Calculated properties

## ScSi in Cmcm, randomly located silicon vacancy defects (V_Si), 12% of Si sites or 6.2 defects per 100 total sites, initial magnetic moments parallel
DFT-PBEsol results
remark: from only two cells; relaxed without spin
typical nearest-neighbour Si–Si separation: 2.42 Å
typical nearest-neighbor distance from Si to Sc: 2.72 Å
typical nearest-neighbour Sc–Sc separation: 3.28 Å